DFT results

- Ag3 Cu2 La1 (P6/mmm): HSE06 N(E) within ~0.2 eV of E$_F$ 0.604 states/eV per atom
- Mo2 Si4 Ti1 Zr1 (Pm): r²SCAN+rVV10 N(E) within ~0.2 eV of E$_F$ 0.493 states/eV per atom
- Mo2 N1 (R$\bar{3}$m), under 8 GPa: LDA N(E) within ~0.2 eV of E$_F$ 0.546 states/eV per atom, avg. Fermi velocity v$_F$ 4.335 10⁵ m/s
- VZrS3Te (P3m1): r²SCAN+D3(BJ) N(E) within ~0.2 eV of E$_F$ 0.438 states/eV per atom, near-E$_F$ spin polarization 72.04 %, arithmetic mean of the Voigt and Reuss shear moduli 13.15 GPa, E$_{VRH}$ 34.89 GPa, second-order elastic constant C$_{11}$ 95.23 GPa, second-order elastic constant C$_{12}$ 46.80 GPa
- Nb1 Pt3 (Pm$\bar{3}$m): SCAN N(E) within ~0.2 eV of E$_F$ 1.246 states/eV per atom, avg. Fermi velocity v$_F$ 2.627 10⁵ m/s
- Sc6SiGeC2 (Fm-3m), +1.6% biaxial strain in the (001) plane, other dimensions held: r2SCAN N(E) within ~0.2 eV of E$_F$ 0.471 states/eV per atom, total energy per atom referenced to zero strain 8.042 meV/atom, ⟨σ$_∥$⟩ (tension positive) 4.424 GPa
- Ba2MgCd3Ge4 (C222): LDA (remark: doubtful) N(E) within ~0.2 eV of E$_F$ 0.364 states/eV per atom
- Ga1 Se1 (Fm$\bar{3}$m): rev-vdW-DF2 N(E) within ~0.2 eV of E$_F$ 0.430 states/eV per atom, avg. Fermi velocity v$_F$ 9.548 10⁵ m/s, E − E(R$\bar{3}$m) 162.3 meV/atom